DFT results

compound & symmetry & case & theory & remark & result \\
\hline
ScPdIn2 & C2/m & (110) surface, 9.0 Å film & r2SCAN meta-GGA & - & surface energy σ 1.06 J m-2 \\
MgCuS$_2$ (magnesium copper sulfide) & P3m1 & (11-20) face, 7.6 Å thick layer & DFT-LDA & - & electronic density of states near the Fermi level (within about 0.2 eV) 0.557 states/eV per atom \\
Nb3MoCN2 & Immm & (100) surface, 10.9 Å film & WC & doubtful: it includes the strain energy of another functional's geometry & surface energy σ 1.93 J m-2 \\
Zr$_3$HfPb$_2$Ba$_2$O$_{12}$ & P-4m2 & - & DSH & - & calculated band gap E$_g$ 5.10 eV \\